Li3(TeO3)(OH) (P21/m) was studied in r2SCAN and r2SCAN+rVV10, where its ion-clamped dielectric constant equals 2.91, its ionic dielectric constant equals 2.99, its n equals 1.71, its linear birefringence equals 0.069, its sub-bandgap reflectance equals 0.068 and its optical polarizability equals 9.47 Å³ per formula unit.

TcP₃ (Pnma, No. 62) was studied in r²SCAN, where its hole Fröhlich coupling constant equals 0.36 and its Fröhlich α for electrons equals 0.34.

Within r²SCAN, Ca₄Bi₂O₉ (P3̄c1, No. 165) is found to have a mean linear CTE at room temperature of 8.4 ppm/°C, a mean coefficient of linear thermal expansion from 300 to 1000 K of 9.8 ppm/°C, a mean linear CTE at room temperature (full QHA) of 8.7 ppm/°C, a thermodynamic Gruneisen parameter (300 K) of 1.15, a (∂P/∂T)_V at room temperature of 2.7 MPa/K and a relative volume increase due to zero-point motion of 0.75 % of volume.

Within r2SCAN+U+rVV10, Na3MoCl6 (P-31c) is found to have an rms thermal displacement of Na atoms parallel to c at 298 K of 0.167 Å, a √⟨u_⊥c²⟩ of Na at 298 K of 0.159 Å, an rms thermal displacement of Mo atoms parallel to c at 298 K of 0.128 Å, a √⟨u_⊥c²⟩ of Mo at 298 K of 0.125 Å, an rms thermal displacement of Cl atoms parallel to c at 298 K of 0.159 Å and a √⟨u_⊥c²⟩ of Cl at 298 K of 0.159 Å.

Within r²SCAN, AlCr5S8 (F-43m) is found to have an E above hull of 0.0 meV atom⁻¹, a crystal binding energy relative to isolated atoms of 4.27 eV/atom and a density of 3.55 g/cc.

Within r²SCAN, In3S4 (Fd-3m) is found to have a TCR at room temperature of 0.35 % per K, a 77 K resistivity of 28 μΩ cm, a lowest 8 nm nanowire resistivity among the three axes at room temperature of 170 μΩ cm, an electronic mean free path λ at room temperature weighted by contribution to the current of 1.8 nm, a τ_Drude (300 K) of 2.7 fs and a Wiedemann–Franz estimate of κe at room temperature of 5.0 W m-1 K-1.

half-Heusler FeTiTe was studied in r²SCAN, where its electron Fröhlich parameter αe equals 0.349, its electron polaron binding energy equals 16 meV, its effective mass of the electron polaron equals 0.75 m_0, its hole polaron coupling constant (Froehlich alpha) equals 0.451, its binding energy of the hole polaron equals 20 meV and its hole polaron effective mass equals 1.3 m_0.

Cu2HgIn2S5 (Cm) (at 300 K) was studied in r²SCAN, where its a-axis lattice thermal conductivity equals 1.1 W m-1 K-1, its κph ∥ b equals 2.2 W m-1 K-1 and its κ_lat (c axis) equals 1.1 W m-1 K-1.